First-principles data

Ca3Cd2Cu2As4 (P-3m1, #164), -0.75% biaxial strain in the (11-20) plane
functional: PET-MAD-S 1.6+D3(BJ) (machine-learned potential)
lowest optical phonon at the zone centre (negative if imaginary): 51.06 cm⁻¹

PdPt5Ag2 (Immm, #71)
functional: EAM (force field)
lowest optical phonon at the zone centre (negative if imaginary): 69.64 cm⁻¹

Pb2Si3Ge5 (R3m, #160)
functional: DFT (r2SCAN)
remark: metallic, and in good metals electrons carry most of the heat; the lattice part leaves out scattering by electrons, so may be too high
lowest optical phonon at the zone centre (negative if imaginary): 27.40 cm⁻¹
mean lattice thermal conductivity at 300 K: 11.70 W/(m K)
lattice thermal conductivity across the c axis at 300 K: 14.90 W/(m K)
mean lattice thermal conductivity at 300 K with a single isotope of each element: 12.69 W/(m K)

SrSe4 (C2/c, #15)
functional: DFT (PBEsol)
lowest optical phonon at the zone centre (negative if imaginary): 36.20 cm⁻¹

In4Al2NAs5 (Pm, #6), on the lattice of In4Al2NP5
functional: DFT (PBEsol)
lowest optical phonon at the zone centre (negative if imaginary): 18.11 cm⁻¹

Rb2AgAuTe2 (P-6m2, #187)
functional: PET-MAD-S 1.6+D3(BJ) (machine-learned potential)
lowest optical phonon at the zone centre (negative if imaginary): 36.48 cm⁻¹

LuCoIrGe2 (I-4m2, #119)
functional: vdW-DF2
lowest optical phonon at the zone centre (negative if imaginary): 73.50 cm⁻¹

ScTaP2 (P4/mmm, #123)
functional: SevenNet-0 (machine-learned potential)
lowest optical phonon at the zone centre (negative if imaginary): -33.97 cm⁻¹

Lu4Se5S (P-1)
functional: PET-MAD-S 1.6 (machine-learned potential)
lowest optical phonon at the zone centre (negative if imaginary): 61.48 cm⁻¹

TiSi3C4 (P3m1, #156)
functional: DFT (r2SCAN)
lowest optical phonon at the zone centre (negative if imaginary): 118.4 cm⁻¹
mean lattice thermal conductivity at 300 K: 136.0 W/(m K)
lattice thermal conductivity across the c axis at 300 K: 175.7 W/(m K)
lattice thermal conductivity along the c axis at 300 K: 56.39 W/(m K)
mean lattice thermal conductivity at 300 K with a single isotope of each element: 153.6 W/(m K)

RbCa2Cl5 (Immm, #71), +1.2% shear strain between [010] and [100]
functional: DFT (PBEsol)
lowest optical phonon at the zone centre (negative if imaginary): 40.15 cm⁻¹

ScZr2N3 (P-3m1, #164)
functional: DFT (PBEsol)
lowest optical phonon at the zone centre (negative if imaginary): 150.7 cm⁻¹
resistivity from phonons at 300 K (in the basal plane): 12.71 μΩ cm
resistivity from phonons at 300 K (along c): 17.04 μΩ cm
electron-phonon coupling constant λ: 0.535
electrons' mean free path at 300 K: 7.505 nm

Ti3Ru (Fm-3m, #225)
functional: DFT (PBEsol)
lowest optical phonon at the zone centre (negative if imaginary): 171.7 cm⁻¹

CdSn3O4 (Amm2, #38)
functional: r2SCAN+rVV10
lowest optical phonon at the zone centre (negative if imaginary): 74.41 cm⁻¹

Sc2HfZnN (P4/mmm, #123)
functional: DFT (PBEsol)
lowest optical phonon at the zone centre (negative if imaginary): 118.1 cm⁻¹
resistivity from phonons at 300 K (in the basal plane): 27.75 μΩ cm
resistivity from phonons at 300 K (along c): 19.21 μΩ cm
electron-phonon coupling constant λ: 0.210
electrons' mean free path at 300 K: 8.844 nm

PtAgCu2 (Cmmm, #65)
functional: EAM (force field)
remark: doubtful: it relaxed to a cell whose proportions differ from the given one's by over 8%
lowest optical phonon at the zone centre (negative if imaginary): 29.54 cm⁻¹